a free-standing (011) film of 8 cation layers cut from polar orthorhombic (Pca21) ZrO2, polar axis c, with 4 H2O taken up on each face per 38 Å² cell | r²SCAN+rVV10 (remark: not checked against measurements) | relative change in interlayer spacing from the bulk value for cation layers 7 and 8 (layer 1 at the positive face of the polarisation): 0.2 %
isolated slab with 8 metal-atom layers built from bulk ferroelectric Pca21 HfO₂ in the (110) orientation, polar axis [001], 1 added O (peroxo) per side per 36 Å² cell | r²SCAN+rVV10 (remark: not checked against measurements) | cation interlayer relaxation Δd_7,8 vs. bulk (counted from the higher-E_vac surface): -15.6 %
a free-standing (110) film of 16 cation layers cut from rock salt (Fm-3m) MgO, bare | r²SCAN+rVV10 (remark: this method missed its lab check) | Δd_7,8/d_bulk (cation layers counted from the surface, average of both surfaces): -0.1 % | Δd_8,9/d_bulk (cation layers counted from the surface, average of both surfaces): 0.1 %
isolated slab with 8 metal-atom layers built from bulk ferroelectric Pca21 Hf₀.₅Zr₀.₅O₂ in the (101) orientation, polar axis: c, cation order: alternating Hf/Zr planes, in-plane lattice: relaxed, areas: as cut, adsorbates: none, face labels: by as-cut polarization | r²SCAN+rVV10 (remark: this method missed its lab check; the film left that phase as it relaxed, and what it became depends on the search) | relative change in interlayer spacing from the bulk value for cation layers 7 and 8 (layer 1 at the positive face of the polarisation): -1.9 %
a free-standing (100) film of 12 cation layers cut from anatase (I41/amd) TiO2, bare | r²SCAN+rVV10 (remark: this method missed its lab check) | cation interlayer relaxation Δd_7,8 vs. bulk (counted from the higher-E_vac surface): -3.3 % | cation interlayer relaxation Δd_8,9 vs. bulk (counted from the higher-E_vac surface): 4.7 % | cation interlayer relaxation Δd_9,10 vs. bulk (counted from the higher-E_vac surface): -6.6 % | cation interlayer relaxation Δd_10,11 vs. bulk (counted from the higher-E_vac surface): 11.0 % | cation interlayer relaxation Δd_11,12 vs. bulk (counted from the higher-E_vac surface): -13.9 %